Computed values

r2SCAN+rVV10 predicts that Cu2 K2 Te4 V1 [C222, #21] has a μ_V of 1.43 Bohr magnetons and a μ_Te of -0.06 Bohr magnetons. r²SCAN gives Ag2 Ca1 Pu1 S4 [I-4m2, #119] a μ_Pu of 4.29 Bohr magnetons. r²SCAN gives Hf6 Mn1 Te2 [P-62m, #189] a μ_Mn of 2.30 Bohr magnetons. r²SCAN gives Ca1 O3 Ru1 [R-3c, #167] a μ_Ru of 1.14 Bohr magnetons and a μ_O of 0.16 Bohr magnetons. r2SCAN+rVV10 predicts that P2 S6 V1 [P1, #1] has a μ_V of 1.10 Bohr magnetons. r²SCAN predicts that Fe5Al4 [I4/mmm] has a μ_Al of -0.07 Bohr magnetons. r²SCAN predicts that MoCrRuPt [Pmmm] has a μ_Mo of -0.65 Bohr magnetons, a μ_Cr of 2.47 Bohr magnetons, a μ_Ru of -0.17 Bohr magnetons and a μ_Pt of -0.06 Bohr magnetons. r2SCAN+U gives Na2Sr2NpO6 [C2/m] a μ_Np of 1.06 Bohr magnetons. r²SCAN gives B1 Co3 Sc1 [Pm-3m, #221] a μ_Sc of -0.05 Bohr magnetons. r²SCAN gives O20 Pa1 Th9 [P-1, #2] a μ_Pa of 0.76 Bohr magnetons. r2SCAN+U gives Tl3Mn2VF9 [P-3m1] a μ_V of 2.28 Bohr magnetons. r²SCAN predicts that Tl2Cr3Se6 [C2/m] has a μ_Tl of -0.03 Bohr magnetons. r²SCAN gives Cu1 O14 P4 Sc2 [P2_1/c, #14] a μ_Cu of 0.70 Bohr magnetons. r2SCAN+U predicts that CaFeV(P2O7)2 [P1] has a μ_Fe of 4.05 Bohr magnetons and a μ_V of -1.54 Bohr magnetons. r²SCAN gives Np1 O12 Y6 [R-3, #148] a μ_Np of 1.02 Bohr magnetons. r²SCAN predicts that Eu1 Ge1 Pt1 [P2_13, #198] has a μ_Eu of 6.82 Bohr magnetons. r²SCAN predicts that Ni7 Pt4 Ta1 [P-1, #2] has a μ_Ta of -0.11 Bohr magnetons. r²SCAN gives Mo1 Ni12 Sb3 [P4/mmm, #123] a μ_Mo of 0.41 Bohr magnetons. r²SCAN gives Ir1 Ni2 Sr2 [Immm, #71] a μ_Ni of 0.09 Bohr magnetons and a μ_Ir of 0.09 Bohr magnetons. r²SCAN gives Sc5 Si2 Te1 [I4/mcm, #140] a μ_Si of -0.04 Bohr magnetons. r²SCAN gives Ba1 Cu1 S3 Ti1 [Cmcm, #63] a μ_Ti of 0.83 Bohr magnetons. r²SCAN gives CaNiRu [Imma] a μ_Ca of -0.04 Bohr magnetons, a μ_Ni of 0.58 Bohr magnetons and a μ_Ru of 0.33 Bohr magnetons. r²SCAN predicts that MoPd12Al3 [P4/mmm] has a μ_Mo of 0.50 Bohr magnetons. r²SCAN predicts that Cu1 Mn4 S8 [F-43m, #216] has a μ_Cu of -0.11 Bohr magnetons and a μ_Mn of 3.27 Bohr magnetons.